DFT results

Q: What does DFT (PBEsol) give for monoclinic Zr2CuPdAl2 intermetallic (space group C2/m, #12)?
A: The bulk modulus is 139 GPa.

Task: estimate the evGW0@r2SCAN result for orthorhombic Li3PSe4 (space group Pmn21, #31) (at 1.5 GPa).
Answer: calculated band gap 3.72 eV

Q: What does HSE06+D3 give for triclinic IBrCl2 (space group P-1, #2) (at 8 GPa)?
A: The unit-cell parameter a is 5.013 Å, the cell length b is 5.250 Å, the lattice parameter c is 7.980 Å, the theoretical density is 4.783 g/cm^3, the average nearest-neighbor distance is 2.430 Å and the minimum first-shell coordination distance d_min of Br is 2.442 Å.

Task: estimate the r2SCAN+D3(BJ) result for triclinic Bi3SbS4Br4 (space group P1, #1) ((100) biaxial strain, ε = +1.2%).
Answer: volume 28.3 Å^3/atom

Task: estimate the hybrid DFT (HSE06) result for tetragonal ordered Sr0.25Ca0.75S (space group P4/mmm, #123) ([110] axis strained uniaxially by -1.5%).
Answer: calculated band gap 3.38 eV

Q: What does DFT (r2SCAN) give for monoclinic ordered ZnGeP1.5Sb0.5 (space group C2, #5) (remark: doubtful)?
A: The electron effective mass is 0.13 m0.

Q: What does DFT (r2SCAN) give for tetragonal Na2ZnSiTe4 (space group I-4, #82)?
A: The theoretical density is 4.106 g/cm^3, the average nearest-neighbor distance is 2.691 Å, the unit-cell parameter a is 7.160 Å, the lattice parameter c is 10.25 Å and the average Na-site bond length (4 nearest neighbors) is 3.141 Å.

Q: What does DFT (r2SCAN) give for hexagonal IrCuAl2 intermetallic (space group P63mc, #186)?
A: The electrical resistivity at 300 K is 13.9 μΩ-cm.